Computed values

With PBE0@PBE, we obtain for a nanosheet of Zn₂PCl (remark: doubtful) an ionization potential of 5.05 eV.
With LDA, we obtain for a nanosheet of MoSSe (+4.8% biaxial strain in its plane) an ionization potential of 5.46 eV.
Calculations on a nanosheet of ordered SnS₁.₂₅Se₀.₇₅ (+2.4% biaxial strain in its plane) with r²SCAN (remark: doubtful) yield an ionization potential of 6.63 eV.
Calculations on a nanosheet of ordered GaTe₀.₅Se₀.₅ (+1.5% uniaxial strain along a shortest lattice vector) with PBE (remark: doubtful) yield an ionization potential of 5.61 eV.
Calculations on a nanosheet of BiSbSe₃ (-2% biaxial strain in its plane) with PBEsol yield an ionization potential of 5.42 eV.
Calculations on a nanosheet of ordered Ge₀.₅Sn₀.₅Se₂ (on the lattice of ZrSnSe4) with PBE yield an ionization potential of 5.98 eV.
With RPBE, we obtain for a nanosheet of ZrTiSeS₃O₂ (remark: doubtful) an ionization potential of 5.18 eV.
With PBE0, we obtain for a sheet of Ga6Te3Se2S (+1.5% uniaxial strain along a shortest lattice vector) (remark: doubtful) an ionization potential of 6.34 eV.
Calculations on a nanosheet of Mg₃Pb₂SiCl₁₈ with r²SCAN yield an ionization potential of 8.29 eV.
Calculations on a nanosheet of ordered VS₁.₅Se₀.₅ (+1% biaxial strain in its plane) with HSEsol (remark: doubtful: this k-mesh is coarse for a metal) yield an ionization potential of 6.46 eV.
Calculations on a nanosheet of WO₂ with LDA yield an ionization potential of 6.54 eV.
With PBEsol, we obtain for a nanosheet of BSb an ionization potential of 4.57 eV.
Calculations on a nanosheet of MgSnO₂ with PBEsol (remark: doubtful) yield an ionization potential of 3.69 eV.
With PBE, we obtain for a nanosheet of NbOBrI an ionization potential of 5.30 eV.
With r2SCAN+D3(BJ), we obtain for a nanosheet of GaS an ionization potential of 6.52 eV.
Calculations on a nanosheet of MnBi₂Se₄ with PBEsol yield an ionization potential of 5.14 eV.
With PBE, we obtain for a sheet of ScSbS3 (remark: doubtful) an ionization potential of 5.33 eV.
With PBE, we obtain for a nanosheet of ordered Hf₀.₅Zr₀.₅S₂ (-3% biaxial strain in its plane) an ionization potential of 6.20 eV.
With r²SCAN, we obtain for a sheet of SnSe2 an ionization potential of 6.36 eV.
With PBE, we obtain for a sheet of HfZrSe4 (+1.2% uniaxial strain in its plane, at right angles to a shortest lattice vector) an ionization potential of 5.48 eV.
With r²SCAN, we obtain for a nanosheet of InS an ionization potential of 6.59 eV.
Calculations on a nanosheet of InScSTe₂ (+2% biaxial strain in its plane) with HSE06 (remark: doubtful) yield an ionization potential of 5.57 eV.
With PBEsol, we obtain for a nanosheet of ordered Hf₀.₇₅Zr₀.₂₅Se₂ (+3% uniaxial strain along a shortest lattice vector) an ionization potential of 5.57 eV.
Calculations on a nanosheet of Bi₃AsSe₆ (+4.8% uniaxial strain along a shortest lattice vector, other dimensions held) with PBE0@PBE (remark: doubtful) yield an ionization potential of 6.67 eV.